Computed values

crystal & space group & case & method & remark & principal ⁸⁷Sr hyperfine value (smallest in size) [MHz] & principal ⁸⁷Sr hyperfine value (middle in size) [MHz] & principal ⁸⁷Sr hyperfine value (largest in size) [MHz] \\
\hline
baddeleyite-type HfO2 & - & nearest-neighbor Sr_Hf–Si_Hf pair, charge -1, spin 1/2, about C1 symmetry, nucleus: Sr with 7 O at 2.27 to 2.61 Å, part of the defect, 4.41 Å from the atom with the most spin & HSE06 hybrid DFT & this charge is never the stable one; the isotropic part lacks core polarization & -3.59 & -3.60 & -7.47 \\
monoclinic ZrO2 & #14 & nearest-neighbor V_O–Sr_Zr pair, charge +1, spin 1/2, on the O site with 3 Zr at a mean 2.09 Å, about C1 symmetry, nucleus: Sr with 7 O at 2.29 to 3.01 Å, part of the defect, 4.24 Å from the atom with the most spin & HSE06 hybrid DFT & this charge is never the stable one; the isotropic part lacks core polarization & -1.72 & -1.73 & -6.47 \\